Calculated properties

Task: estimate the HSE06 on r2SCAN geometries result for an O atom (bonded to 3 In and 1 Ga; 3.14 Å from the defect) at interstitial H (charge -1; as a hydroxyl; nearest metals In at 2.3 Å, In at 2.4 Å, In at 2.7 Å, In at 2.9 Å and In at 2.9 Å) in a-InGaO (In:Ga = 3:1) (remark: such values missed their lab check; a learned potential made the glass; metals trap two of the electrons, and in HSE06 such forms are almost never as stable as charge +1).
Answer: quadrupole coupling C_Q of ¹⁷O 2.93 MHz

Task: estimate the HSE06 on r2SCAN geometries result for an O atom (bonded to 2 In, 1 Ga and 1 Zn; 3.11 Å from the defect) at interstitial H (charge -1; as H on metal; nearest metals Zn at 1.6 Å, In at 2.4 Å, Ga at 2.9 Å, In at 3.0 Å and In at 3.0 Å) in amorphous In-Ga-Zn oxide (In:Ga:Zn = 4:1:1) (remark: such values missed their lab check; a learned potential made the glass; usually not the lowest form at this charge).
Answer: quadrupole coupling C_Q of ¹⁷O 2.71 MHz

Task: estimate the r2SCAN meta-GGA result for an O atom (bonded to 3 Ga; 2.79 Å from the defect) at an O vacancy holding one H (charge +1; as H on metal; the missing O was bonded to 1 In, 1 Ga and 1 Zn; nearest metals Ga at 1.9 Å, In at 2.2 Å, Zn at 2.2 Å, Ga at 3.4 Å and Ga at 3.6 Å) in In-Ga-Zn oxide (amorphous, 1:4:1 metal atomic ratio) (remark: such values missed their lab check; a learned potential made the glass).
Answer: quadrupole coupling C_Q of ¹⁷O 5.27 MHz and field-gradient asymmetry η 0.19

Task: estimate the LAK on r2SCAN geometries result for an O atom (bonded to 2 Ga and 1 Zn; 2.43 Å from the defect) at an O vacancy with one H 2.0 Å away (charge -1; as H on metal; the missing O was bonded to 2 Ga and 2 Zn; the metals nearest to the vacant site are Ga at 1.5 Å, Zn at 1.6 Å, Ga at 2.0 Å, Zn at 2.7 Å and Zn at 2.8 Å) in a-GaZnO (Ga:Zn = 2:1) (remark: such values missed their lab check; a learned potential made the glass; metals trap two of the electrons).
Answer: quadrupole coupling C_Q of ¹⁷O -2.59 MHz

Task: estimate the HSE06 on r2SCAN geometries result for an O atom (bonded to 3 In; 3.79 Å from the defect) at interstitial H (charge -1; as a hydroxyl; nearest metals In at 2.7 Å, In at 2.7 Å, In at 2.7 Å, In at 2.8 Å and Ga at 3.1 Å) in In-Ga-Zn oxide (amorphous, 3:1:1 metal atomic ratio) (remark: such values missed their lab check; a learned potential made the glass; metals trap two of the electrons, and in HSE06 such forms are almost never as stable as charge +1; includes a lasting rearrangement of the glass).
Answer: quadrupole coupling C_Q of ¹⁷O 6.17 MHz

Task: estimate the r2SCAN meta-GGA result for an O atom (bonded to 3 In at 2.06 to 2.08 Å) in a-InZnO (In:Zn = 5:1) (quenched structure 6, no defects) (remark: such values missed their lab check; a learned potential made the glass).
Answer: quadrupole coupling C_Q of ¹⁷O 2.35 MHz and field-gradient asymmetry η 0.76

Task: estimate the LAK on r2SCAN geometries result for an O atom (bonded to 1 In, 1 Ga and 1 Zn; 3.04 Å from the defect) at an O vacancy holding one H (charge -1; as H on metal; the missing O was bonded to 2 In, 1 Ga and 1 Zn; nearest metals In at 1.7 Å, Ga at 2.0 Å, In at 2.4 Å, Zn at 2.7 Å and Zn at 3.4 Å) in amorphous InGaZnO4 of low density (4.75 g/cm³) (remark: such values missed their lab check; a learned potential made the glass; it may ionize in a larger cell; metals trap two of the electrons, and in HSE06 such forms are almost never as stable as charge +1).
Answer: quadrupole coupling C_Q of ¹⁷O 5.41 MHz

Task: estimate the HSE06 on r2SCAN geometries result for an O atom (of a hydroxyl; neighbours In at 2.20 Å (which has 5 O), In at 2.27 Å (4 O), In at 2.27 Å (6 O); H at 1.028 Å; 1.03 Å from the defect) at interstitial H (charge -1; as a hydroxyl; nearest metals In at 2.5 Å, In at 2.6 Å, In at 2.8 Å, In at 2.9 Å and In at 3.3 Å) in a-In₂O₃ (remark: such values missed their lab check; a learned potential made the glass; it may ionize in a larger cell; metals trap two of the electrons, and in HSE06 such forms are almost never as stable as charge +1).
Answer: quadrupole coupling C_Q of ¹⁷O -3.88 MHz and field-gradient asymmetry η 0.80

Task: estimate the HSE06 on r2SCAN geometries result for an O atom (bonded to 1 Ga and 3 Zn; 3.48 Å from the defect) at an O vacancy (charge 0; the missing O was bonded to 2 In and 1 Zn; nearest metals Zn at 1.3 Å, In at 2.1 Å, In at 2.2 Å, Ga at 2.9 Å and Ga at 3.0 Å) in In-Ga-Zn oxide (amorphous, 2:1:3 metal atomic ratio) (remark: such values missed their lab check; a learned potential made the glass).
Answer: quadrupole coupling C_Q of ¹⁷O -2.94 MHz

Task: estimate the r2SCAN meta-GGA result for an O atom (bonded to 4 Zn; to 5 Zn without the defect; 2.19 Å from the defect) at an O vacancy (charge +2; the missing O was bonded to 4 Zn; nearest metals Zn at 1.9 Å, Zn at 2.1 Å, Zn at 2.4 Å, Zn at 2.9 Å and Zn at 2.9 Å) in a-InZnO (In:Zn = 1:3) (remark: such values missed their lab check; a learned potential made the glass).
Answer: quadrupole coupling C_Q of ¹⁷O 2.67 MHz and field-gradient asymmetry η 0.63

Q: What does LAK on r2SCAN geometries give for an O atom (bonded to 1 Ga and 3 Zn; 3.46 Å from the defect) at an O vacancy with one H 2.2 Å away (charge -1; as H on metal; the missing O was bonded to 1 Ga and 3 Zn; the metals nearest to the vacant site are Ga at 1.5 Å, Zn at 1.7 Å, Zn at 1.8 Å, Zn at 2.0 Å and Ga at 3.3 Å) in a-GaZnO (Ga:Zn = 1:1) (remark: such values missed their lab check; a learned potential made the glass; metals trap two of the electrons)?
A: The quadrupole coupling C_Q of ¹⁷O is -2.89 MHz.

Task: estimate the r2SCAN meta-GGA result for an O atom (bonded to 1 Ga and 2 Zn; 3.18 Å from the defect) at an O vacancy (charge 0; the missing O was bonded to 2 Ga and 1 Zn; nearest metals Zn at 1.5 Å, Ga at 1.8 Å, Ga at 2.1 Å, Zn at 3.1 Å and Zn at 3.3 Å) in In-Ga-Zn oxide (amorphous, 1:1:2 metal atomic ratio) (remark: such values missed their lab check; a learned potential made the glass; includes a lasting rearrangement of the glass).
Answer: quadrupole coupling C_Q of ¹⁷O 4.70 MHz and field-gradient asymmetry η 0.38

Q: What does LAK on r2SCAN geometries give for an O atom (bonded to 3 Ga; 3.88 Å from the defect) at an O vacancy (charge 0; the missing O was bonded to 3 Ga; nearest metals Ga at 1.7 Å, Ga at 2.2 Å, Ga at 2.2 Å, Ga at 3.4 Å and Ga at 3.5 Å) in a-InGaO (In:Ga = 1:5) (remark: such values missed their lab check; a learned potential made the glass; includes a lasting rearrangement of the glass)?
A: The quadrupole coupling C_Q of ¹⁷O is 5.29 MHz.

Task: estimate the HSE06 on r2SCAN geometries result for an O atom (bonded to 1 In, 1 Ga and 1 Zn at 1.88 to 2.19 Å) in In-Ga-Zn oxide (amorphous, 2:1:1 metal atomic ratio) (quenched structure 8, no defects) (remark: such values missed their lab check; a learned potential made the glass).
Answer: quadrupole coupling C_Q of ¹⁷O 4.18 MHz

Q: What does HSE06 on r2SCAN geometries give for an O atom (bonded to 3 In and 1 Ga; 3.17 Å from the defect) at an O vacancy (charge +2; the missing O was bonded to 1 In, 1 Ga and 2 Zn; nearest metals In at 2.2 Å, Zn at 2.3 Å, Ga at 2.5 Å, Zn at 2.6 Å and In at 3.6 Å) in In-Ga-Zn oxide (amorphous, 3:2:1 metal atomic ratio) (remark: such values missed their lab check; a learned potential made the glass; includes a lasting rearrangement of the glass)?
A: The quadrupole coupling C_Q of ¹⁷O is 3.14 MHz.

Task: estimate the r2SCAN meta-GGA result for an O atom (bonded to 1 In and 3 Zn at 1.90 to 2.19 Å) in amorphous In-Ga-Zn oxide (In:Ga:Zn = 5:1:3) (defect-free, quenched sample 6) (remark: such values missed their lab check; a learned potential made the glass).
Answer: quadrupole coupling C_Q of ¹⁷O 0.76 MHz and field-gradient asymmetry η 0.14